ScTaB2 [Amm2] by SevenNet-l3i5 (machine-learned potential) => Voigt–Reuss–Hill shear modulus 111.9 GPa, E_Hill 276.6 GPa, ν_H 0.236, polycrystalline P-wave velocity 6.229 km/s, transverse elastic wave velocity in the polycrystal 3.661 km/s, Θ_D (elastic) 523.2 K
Zr3WSi2 [Fmm2] by PET-OMAD-S (machine-learned potential) => bulk elastic modulus 145 GPa
MgCuAl [I4mm, tetragonal], at the lattice parameters of MgZnAl by r2SCAN => electron-phonon resistivity at 300 K 9.3 uOhm cm
ZrPb2 [Cmcm, orthorhombic] by HSE06 => V/N 25.1 Å^3/atom
La2AlCd [P4/mmm, tetragonal] by PBEsol (remark: without LO-TO splitting) => highest optical phonon frequency at Γ 205 1/cm
Cd3SnSe4 [I-42m, tetragonal], ε_[100] = -2%, uniaxial by HSE06 => length of lattice vector c 12.66 Å, calculated density 5.148 g/cc, average nearest-neighbor distance ⟨d_NN⟩ 2.697 Å, minimum distance from Sn to its nearest neighbors 2.890 Å, first-shell Sn bond distance (max.) 2.890 Å, mean lateral strain ε_lat 0.864 %
Y3LuB4 [Cm, monoclinic], -1.6% biaxial strain parallel to (001) by LDA => density of states N(E) averaged over approximately E_F ± 0.2 eV 0.658 states/eV per atom
FrKCl2 [R-3m, rhombohedral] by HSE06 => theoretical minimum direct band gap 5.795 eV